First-principles data

Calculations on Si3GeC4 (Cm) with PET-MAD-S 1.6+D3(BJ) (machine-learned potential) yield an energy of mixing from SiC and GeC in the P63mc structure of 8.699 meV/atom.